DD-PBE0 on HSE06 geometries gives the Hf_Al–Y_Al complex in 2H-aluminum nitride (charge -1, spin 1, about Cs symmetry, nucleus: Al with 4 N at 1.86 to 1.93 Å, 3.05 Å from the atom with the most spin) a quadrupole coupling eQVzz/h of ²⁷Al of -3.13 MHz and a net spin on the atom (in its Voronoi cell) of 0.014 electrons. hybrid DFT (HSE06) predicts that the Cl_O–Si_Al complex in alpha-aluminum oxide (R-3c) (charge -1, spin 1/2, about C1 symmetry, nucleus: Al with 5 O at 1.80 to 1.99 Å and 1 Cl at 2.13 Å, 4.49 Å from the atom with the most spin) has a quadrupole coupling eQVzz/h of ²⁷Al of -4.87 MHz, a field-gradient asymmetry η of 0.57, a net spin on the atom (in its Voronoi cell) of 0.009 electrons, a net s spin on the atom (in its PAW sphere) of 0.002 electrons, a net p spin on the atom (in its PAW sphere) of 0.003 electrons and a net d spin on the atom (in its PAW sphere) of 0.001 electrons.